SnGeSiN4 (space group Pm), C substituting for N (site 8 of 8), 6.25% C / HSE06@PBE / calculated widest gap near the Fermi level: 2.220 eV / calculated gap between filled and empty levels: 2.220 eV / net spin moment of the cell: 1 μB / largest spin moment on one atom: 0.239 μB
HfTi2TaSi8 (space group Pm), neutral Si vacancy (site 4 of 8), 24-atom cell, from the pure elements / DFT-PBEsol (remark: doubtful: it includes the strain energy of another functional's geometry) / defect formation energy: 1.3 eV